Calculated properties

r2SCAN run on GaCo4La2Ge3 (No. 115) finished: V_zz at the La nucleus = 3.60 ×10²¹ V/m², quadrupole asymmetry parameter for lanthanum = 0.41, magnitude of C_Q(La) = 18.0 MHz, maximum lanthanum nuclear quadrupole resonance (NQR) frequency = 3.78 MHz, V_zz at the Ga nucleus = -6.01 ×10²¹ V/m², quadrupole asymmetry parameter for gallium = 0.04
r2SCAN run on Mg13Ag3 (P-6m2) finished: E_f = -0.07 eV per atom
r2SCAN run on strontium selenate (SrSeO4) (No. 88) finished: effective mass of electrons = 0.54 m_e
r2SCAN run on Ga2CuHf (No. 123) finished: spectral reflectance R(λ) at 450 nm = 53 %, spectral reflectance R(λ) at 550 nm = 51 %, spectral reflectance R(λ) at 633 nm = 48 %, spectral reflectance R(λ) at 650 nm = 48 %